| formula | case | theory | remark | result |
|---|---|---|---|---|
| Mo(CH<sub>2</sub>CHCHCH<sub>2</sub>)<sub>3</sub>* → Mo(CH<sub>2</sub>CHCHCH<sub>2</sub>)<sub>2</sub>(CH<sub>2</sub>CHCCH<sub>2</sub>)* + H* on Mo(110) | - | rev-vdW-DF2 | the barrier may be far too high, as the path may not begin at the reactant's lowest pose | zero-point correction to the forward barrier -0.18 eV |
| clean monoclinic HfO<sub>2</sub>(-111) | ordered monolayer of the carboxylic acid C7HF5O2 (R-COOH → RCOO* + H*, R = pentafluorophenyl, H* on a surface anion), packing density 2.29 molecules/nm², 1 per supercell | BEEF-vdW on rev-vdW-DF2 geometries | not checked against measurements | reaction energy per molecule (from the uncoated surface and the gas, negative if favourable) -2.50 eV |
| Sc(acac)3 adsorbed on Al/Sc-terminated Al3Sc(111) precovered with 4.9 CH3 per nm² | 2.03 nm² cell, acac: acetylacetonate | RPBE//rev-vdW-DF2 | the same calculation in rev-vdW-DF2 missed its lab check on clean surfaces; it binds differently on the clean surface | change in adsorption energy from the clean surface (positive if weaker) 2.08 eV |
| clean Ta(110) | C atom (bonded to 2 O and C, and to Ta of the surface) of intact adsorbed acetic acid, surface coverage 0.81 nm⁻² | RPBE ΔSCF on r2SCAN+rVV10 geometries | at best metastable, as a reacted form is lower | core-level C 1s binding energy (from the Fermi level, calibrated to one measured line) 287.05 eV |
| single W adatom on a single pseudomorphic layer of Cu on Ir(111) | - | r2SCAN+rVV10 | this method missed its lab check on metal adatoms; the added element's arrangement is assumed; one such structure, met by chance | adsorption energy from the free atom, once it has entered or rearranged the surface -6.946 eV |
| amorphous 2:1:1 indium-gallium-zinc oxide | In atom (neighbours O at 2.09, 2.11, 2.16 and 2.28 Å; nearest metal Ga at 2.81 Å; 3.17 Å from the defect) with the most spin in its sphere at an O vacancy (charge +1; the missing O was bonded to 2 In, 1 Ga and 1 Zn; nearest metals Ga at 2.2 Å, Zn at 2.2 Å, In at 2.4 Å, In at 2.7 Å and In at 3.2 Å) | LAK on r2SCAN geometries | a learned potential made the glass; this form is never the stable one in HSE06 | net s spin on the atom (in its PAW sphere) 0.131 electrons; net p spin on the atom (in its PAW sphere) 0.078 electrons; net d spin on the atom (in its PAW sphere) -0.001 electrons |
| the aqueous oxidation of the Si-Si bond of Si(SiH3)F2-SiH3 (a cluster model of silicon) by HO2⁻ | 2 further explicit waters, etchant at 1 mol/L, multistep oxidation | DLPNO-CCSD(T)/CBS//B3LYP-D4 plus ωB97M-V/SMD solvation | this method missed its lab check; the change with temperature is unreliable | log10 of the Eyring rate per bond in s⁻¹ (80 °C, 1 mol/L of etchant) 7.3 |
| NH<sub>2</sub>O⁻-mediated Si–Si scission of SiH<sub>3</sub>-SiH<sub>3</sub> (a cluster representing silicon) in aqueous medium | with 3 extra explicit water molecules and 1 M etchant, via an associative route | DLPNO-CCSD(T)/CBS//B3LYP-D4 plus ωB97M-V/SMD solvation | this method missed its lab check; in ωB97M-V/SMD it lies below a neighboring minimum, so is no barrier from that side; the vibrations don't confirm a saddle | Gibbs energy of the second transition state relative to the separated reactants (Si-O forms and Si-Si breaks, 25 °C) 39.1 kJ/mol |
| polar orthorhombic (Pca21) HfO2 with Y on 3.12% of the cation sites and P on 3.12% of the cation sites | stress-free, one quasi-random Hf30YPO64 cell, uniform polarization reversal through the tetragonal structure | DFT (r2SCAN) | the same calculation in r2SCAN+rVV10 missed its lab check; probably an upper bound; real films switch at far lower fields | intrinsic coercive field from the path's steepest slope (forward) 28.1 MV/cm; intrinsic coercive field from the path's steepest slope (backward) 10.7 MV/cm |
| half-reaction [TiF(OH)<sub>4</sub>]⁻(aq) + e⁻ ⇌ [TiF(OH)<sub>4</sub>]²⁻(aq) | - | PBE0-D3(BJ)/SMD//B3LYP-D4 with no outer waters and a literature proton hydration energy | the same calculation in ωB97M-V/SMD missed its lab check; the method's mean absolute error on like measurements is 0.38 V | standard reduction potential vs SHE -1.73 V |
| TaN(111) (B1, N-terminated)/Ir(111) (A1) heterojunction | from bottom to top, interface supercell of 3:4 surface cells, strain no more than 0.5%, close-packed rows 30° off those of the crystal before | DFT (r2SCAN) | an idealized interface; a layer is distorted or partly rebuilt | net Bader charge per area of the lower TaN 7.7 e/nm²; net Bader charge per area of the upper Ir -7.7 e/nm² |
| vanadium interstitial in amorphous Ni<sub>50</sub>Ta<sub>50</sub> | starting positions at the largest voids, after relaxation, mean over sites | PBEsol on r2SCAN geometries | not checked against measurements; a learned potential made the glass | solution energy (against bulk V) 0.66 eV; solution energy at the easiest hop's saddle (against bulk V) 1.88 eV |